First-principles data

Calculations on an isolated slab with 4 metal-atom layers built from bulk P42/nmc Hf$_{0.5}$Zr$_{0.5}$O$_{2}$ in the (110) orientation (Miller indices referred to a 3.6 × 3.6 × 5.2 Å cell, alternating Hf and Zr planes, 2 H$_{2}$O adsorbed per 26 Å² cell on each surface) with r²SCAN on r²SCAN+rVV10 geometries (remark: not checked against measurements; sensitive to the arrangement of H) yield a magnitude of the vacuum-level offset between the two faces of 0.00 eV.